Computed values

Crystal  System  Functional  Remark  Result
adsorbate-free monoclinic WO3(001) surface  ordered monolayer of the phosphonic acid C8H19O3P (R-PO(OH)2 → RPO3H* + H*, R = octyl, H* on a surface anion)  r²SCAN+rVV10 on rev-vdW-DF2 geometries  this kind of calculation missed its lab check; at one density or more, protons moved, so the layer isn't quite the equation's product  packing density with the lowest energy per molecule (out of 1.84 and 3.69) 1.84 molecules/nm²
bare (0001)-oriented ruthenium surface  ordered monolayer of the phosphonic acid C12H27O3P (R-PO(OH)2 → RPO3* + H2, R = dodecyl)  BEEF-vdW on rev-vdW-DF2 geometries  this kind of calculation missed its lab check  packing density with the lowest energy per molecule (out of 3.17, 3.97 and 4.54) 3.97 molecules/nm²
adsorbate-free monoclinic HfO2(-111) surface  ordered monolayer of the amine C12H27N (R-NH2 → RNH2*, R = dodecyl)  r²SCAN+rVV10 on rev-vdW-DF2 geometries  this kind of calculation missed its lab check  packing density with the lowest energy per molecule (out of 2.29 and 4.58) 2.29 molecules/nm²
bare TiN(100)  ordered monolayer of the thiol C18H38S (R-SH → RS* + ½ H2, R = octadecyl)  BEEF-vdW on rev-vdW-DF2 geometries  this kind of calculation missed its lab check  packing density with the lowest energy per molecule (out of 3.2, 3.74 and 4.48) 3.74 molecules/nm²